DFT results

formula, symmetry, case, method, result
bcc vanadium metal, -, -, r²SCAN, density of states within about 0.2 eV of the Fermi level 1.693 states/eV per atom; mean Fermi velocity 4.056 10⁵ m/s
orthorhombic W5Mo2, "Fmmm, No. 69", "(100) surface, 6.4 Å thick film", PET-OMAD-S (machine-learned potential), surface energy 4.01 J/m²
monoclinic Mg5ZnO6, "C2/m, No. 12", "(100) surface, 6.3 Å thick film", GGA-PBEsol, electron affinity 2.05 eV
monoclinic chromous fluoride, "P21/c, No. 14", "(001) surface, 7.1 Å thick film", GGA-PBEsol, work function 4.47 eV